First-principles data

Zr4SiC2 (space group P21/m), neutral V_Zr (16-fold site), 28-atom supercell | PBEsol | density of states within about 0.4 eV of the Fermi level 0.506 states/eV per atom
perovskite NiLaO3 (space group R-3c), Ge_Ni, 1-in-8 replacement | HSE06 | density of states within about 0.4 eV of the Fermi level 0.177 states/eV per atom
Al4Nb2Y (space group I4/mmm), neutral Nb_Al, 28-atom supercell | HISS (remark: doubtful: the average over energy may be far from the value at the Fermi level itself, and can even change the other way) | density of states within about 0.4 eV of the Fermi level 0.446 states/eV per atom
Pd3RhTe6 (space group R3) | PBEsol | density of states within about 0.4 eV of the Fermi level 0.547 states/eV per atom
VTa4N5 (space group P-6m2) | BEEF-vdW | density of states within about 0.4 eV of the Fermi level 0.101 states/eV per atom
Ba2Au5As3 (space group P-4m2), neutral Au vacancy (site 4 of 4), 30-atom cell | HSEsol | density of states within about 0.4 eV of the Fermi level 0.221 states/eV per atom
PtNi2CuAl4 (space group Pmmm) | AM05 | density of states within about 0.4 eV of the Fermi level 0.323 states/eV per atom
C15 TaV2 (space group Fd-3m) | HSE06 | density of states within about 0.4 eV of the Fermi level 1.142 states/eV per atom
CoTa6C3S6 (space group C2/m) | PBEsol | density of states within about 0.4 eV of the Fermi level 0.341 states/eV per atom | spin polarisation near the Fermi level 3.09 % | largest spin moment on one atom 0.962 μB
Ga10FeLa2 (space group Fmmm) | BEEF-vdW (remark: not the ground state) | density of states within about 0.4 eV of the Fermi level 0.434 states/eV per atom | spin polarisation near the Fermi level -36.83 % | largest spin moment on one atom 1.198 μB
RhZrBa2O6 (space group Fm-3m) | PBEsol | density of states within about 0.4 eV of the Fermi level 0.450 states/eV per atom | spin polarisation near the Fermi level -24.66 % | largest spin moment on one atom 0.413 μB
Y6P3TeSe2 (space group P-1), S_Se, 1-in-6 replacement | HSE06 | density of states within about 0.4 eV of the Fermi level 0.281 states/eV per atom
Sc10Ge3As3 (space group P-62m), neutral Ge_As, 32-atom supercell | vdW-DF2 | density of states within about 0.4 eV of the Fermi level 0.767 states/eV per atom
BiGaIn6 (space group P4/mmm), neutral Bi_Ga, 32-atom supercell | LDA | density of states within about 0.4 eV of the Fermi level 0.488 states/eV per atom
Ti7HfC2N2 (space group Pmm2), neutral N_C (site 1 of 2), 36-atom supercell | HSE06 | density of states within about 0.4 eV of the Fermi level 0.392 states/eV per atom
AlZrMg (space group P-62m) | HSEsol | density of states within about 0.4 eV of the Fermi level 0.435 states/eV per atom
B2 nickel monoaluminide (space group Pm-3m), Cr_Ni, 6.25% Cr doping | r²SCAN | density of states within about 0.4 eV of the Fermi level 0.431 states/eV per atom | spin polarisation near the Fermi level -8.93 % | net spin moment of the cell 3.751 μB | largest spin moment on one atom 3.057 μB
Sn2Pd3S2 (space group I213), N_S, 1-in-8 replacement | BEEF-vdW | density of states within about 0.4 eV of the Fermi level 0.355 states/eV per atom
Hf2CN (space group I41/amd) | r2SCAN+D3(BJ) | density of states within about 0.4 eV of the Fermi level 0.207 states/eV per atom
Sn7ZnIr4 (space group Amm2), middle pair | vdW-DF3-opt1 | density of states within about 0.4 eV of the Fermi level 0.517 states/eV per atom
Ta2NbWC2 (space group P3m1), neutral W interstitial, 24-atom cell | r2SCAN+rVV10 | density of states within about 0.4 eV of the Fermi level 0.395 states/eV per atom
θ-CuAl2 (space group I4/mcm), Mn_Cu, 12.5% Mn doping | HSE06 | density of states within about 0.4 eV of the Fermi level 0.298 states/eV per atom | spin polarisation near the Fermi level 2.34 % | net spin moment of the cell 3.58 μB | largest spin moment on one atom 3.743 μB
ReUB4 (space group Cmmm), Nb_U, 1-in-4 replacement | LDA+SOC | density of states within about 0.4 eV of the Fermi level 0.577 states/eV per atom
bismuth oxytelluride (space group I4/mmm), H_O, 10% H doping | PBEsol | density of states within about 0.4 eV of the Fermi level 0.186 states/eV per atom
AlIn2 (space group Fddd), neutral V_In (13-fold site), 36-atom supercell | LDA | density of states within about 0.4 eV of the Fermi level 0.453 states/eV per atom
Zn6W (space group Fm-3m), Cr_W, 1-in-4 replacement | PBEsol (remark: doubtful) | density of states within about 0.4 eV of the Fermi level 0.357 states/eV per atom | net spin moment of the cell 1.71 μB
Ge2Si7C (space group R3m), neutral Si vacancy (site 5 of 7), 30-atom cell | r2SCAN-L | density of states within about 0.4 eV of the Fermi level 0.255 states/eV per atom
Cu3NiSr2Si2 (space group P3m1) | BEEF-vdW | density of states within about 0.4 eV of the Fermi level 0.420 states/eV per atom
ScFe4Ga4Al4 (space group I4/mmm), Tl substituting for Al, 25% Tl | PBEsol | density of states within about 0.4 eV of the Fermi level 0.593 states/eV per atom | spin polarisation near the Fermi level -30.47 % | net spin moment of the cell 5.424 μB | largest spin moment on one atom 1.474 μB
RuNi7 (space group P-6m2) | r²SCAN | density of states within about 0.4 eV of the Fermi level 1.263 states/eV per atom | spin polarisation near the Fermi level -66.09 % | largest spin moment on one atom 1.435 μB | energy of mixing from Ru and Ni in the P63/mmc structure 42.40 meV/atom
Al4Pt2WTi (space group Pmm2), neutral Pt_Al (site 4 of 4), 32-atom supercell | HSE06 | density of states within about 0.4 eV of the Fermi level 0.448 states/eV per atom
Ti3VAl2C2 (space group P-3m1) | mBEEF | density of states within about 0.4 eV of the Fermi level 0.424 states/eV per atom